First-principles data

We ran harmonic transition-state theory on r2SCAN+rVV10//rev-vdW-DF2 on the surface reaction H2O(ads) + O(ads) → 2 OH(ads) on Al/Co-terminated CoAl(110) (remark: the same calculation in rev-vdW-DF2 missed its lab check on barriers; the slab's lower magnetic state isn't used) and found that its log10 of the backward rate constant in s⁻¹ (300 °C, per site at unit coverages) is 6.9.